Simulation summary

1. CsNaH2 (space group R-3m): DFT-PBEsol lowest optical phonon at the zone centre (negative if imaginary) 61.41 cm⁻¹
2. In₂PAs (space group P3m1), ε_biax = +3% in the (0001) plane, all other strains zero: DFT-PBEsol lowest optical phonon at the zone centre (negative if imaginary) 29.87 cm⁻¹
3. ZrHfN₂F₂ (space group P4̄m2), ε = +3% along [110], all other strain components zero: DFT-PBEsol lowest optical phonon at the zone centre (negative if imaginary) 82.97 cm⁻¹, mean electronic relative permittivity 6.497
4. SiGe (space group R3̄m): GFN1-xTB (tight binding) lowest optical phonon at the zone centre (negative if imaginary) 64.64 cm⁻¹